- zirconium germanate (I$\bar{4}$m2), (100) surface plane, 7.7 Å slab: HSE06@PBE electron affinity 3.56 eV
- Ga$_2$TeSe (P$\bar{3}$m1), freestanding sheet, 2 ML: PBE+D3 electron affinity 4.16 eV
- InGa$_2$As$_3$ (P3m1), (11$\bar{2}$0) surface plane, 8.2 Å slab: GGA-PBEsol electron affinity 3.98 eV
- In$_2$AlAs$_2$Sb (P3m1), (11$\bar{2}$0) surface plane, 6.5 Å slab: GGA-PBEsol electron affinity 4.70 eV